{"compound": "amorphous In-Ga-Zn oxide (In:Ga:Zn = 2:1:3)", "system": "O atom (bonded to 2 In and 1 Ga; 2.70 Å from the defect) at an O vacancy holding one H (charge +1; as H on metal; the missing O was bonded to 2 In and 2 Zn; nearest metals In at 1.9 Å, Zn at 1.9 Å, In at 2.4 Å, Zn at 2.4 Å and Zn at 3.7 Å)", "method": "r²SCAN", "remark": "such values missed their lab check; a learned potential made the glass", "¹⁷O quadrupole coupling C_Q (eQV_zz/h) [MHz]": 3.92, "quadrupole asymmetry parameter η": 0.30}
{"compound": "gas-phase reaction e + BeCl → Be⁺ + Cl + 2e", "method": "B2GP-PLYP-D3(BJ)//ωB97X-D3(BJ)", "remark": "not checked against measurements", "thermochemical threshold at 0 K [eV]": 12.96}
{"compound": "TiAl3", "space_group": "I4/mmm", "system": "vacancies created by randomly removing Ti atoms, D0₂₂-type, defect concentration 48% on the titanium sublattice, 12.0 per 100 sites overall", "method": "GGA-PBEsol", "remark": "many defects may have changed form on relaxing; a cell changed shape, which a film might not allow", "minimum Ti–Ti nearest-neighbor distance [Å]": 3.48, "smallest separation between any titanium atom and its nearest aluminum neighbour [Å]": 2.60, "minimum Al–Al nearest-neighbor distance [Å]": 2.48}
{"compound": "monoclinic ZrO2", "space_group": "P21/c", "system": "vacancy of O next to a vacancy of Zr, charge -1, spin 1/2, on the O site with 3 Zr at a mean 2.09 Å, about C1 symmetry, nucleus: Zr with 7 O at 2.05 to 2.27 Å, 4.63 Å from the atom with the most spin", "method": "PBEsol on HSE06 geometries", "remark": "this charge is never the stable one; the isotropic part lacks core polarization", "Zr-91 spin-dipolar hyperfine constant A_dip (A∥ = A_iso + 2A_dip) [MHz]": -1.22}
{"compound": "amorphous mixed oxide of indium, gallium and zinc in the atomic proportions 2:2:1", "system": "O atom (neighbours Ga at 1.85 Å (which has 4 O), Ga at 1.87 Å (4 O), In at 2.05 Å (5 O)), defect-free, melt-quenched sample 8", "method": "LAK ΔSCF on r2SCAN geometries", "remark": "not checked against measurements; a learned potential made the glass", "O 1s XPS binding energy shift vs. the mean over O atoms in the defect-free film [eV]": 0.51}
{"compound": "gas-phase dissociative electron attachment e⁻ + InMe(dmp) → InMe⁻ + dmp", "system": "dmp: 3-dimethylaminopropyl", "method": "ωB97M-V//ωB97X-D3(BJ)", "remark": "not checked against measurements", "thermochemical threshold at 0 K [eV]": 1.44}
{"compound": "SiC", "space_group": "F-43m", "system": "Zr substituting for Si at an intrinsic stacking fault (ISF) on (111), in the q = 0 charge state", "method": "PBEsol on rescaled r2SCAN geometries (VASP)", "remark": "not checked against measurements", "segregation energy at the site closest to the fault plane (negative = bound) [eV]": -0.164, "segregation energy at the lowest-energy site near the fault (negative = bound) [eV]": -0.182}
{"compound": "a-In-Zn-O (In:Zn = 1:3) containing an H_i defect", "system": "153-atom supercell, sample 4, E_F at the CBM, referenced to ½H2", "method": "DD-PBE0", "remark": "a learned potential made the glass; not checked against measurements; includes a lasting rearrangement of the glass", "energy of formation at the most favourable site as a hydroxyl group with two neighbouring trapped electrons (charge -1) [eV]": 0.72}